Simulation summary

Q: What does r²SCAN (on a learned potential's structures, which DFT didn't relax again where its forces were small, with any size correction from that potential's own relaxations) give for the calcium manganese oxide Ca₄MnO₆ (R3̄c, No. 167) (remark: here with no correction for the supercell's size)?
A: The migration barrier for O by vacancies along the easiest path is 0.86 eV.

Q: What does r²SCAN give for intermetallic HoTl₃ (Pm3̄m, No. 221) (spin-restricted)?
A: The density is 12.37 g/cm³ and the states at Fermi level is 0.465 per eV per atom.

Q: What does r²SCAN+U+rVV10 give for a (111) slab of indium chromium oxide In₃CrO₆ (Ia3̄, No. 206)?
A: The semilocal ionisation energy is 6.42 eV and the semilocal electron affinity is 4.32 eV.

Task: estimate the HSE result for the cesium zinc tin telluride Cs₂ZnSnTe₄ (I4̄2m, No. 121).
Answer: calculated least direct gap 2.11 eV and calculated band gap with spin-orbit coupling 1.34 eV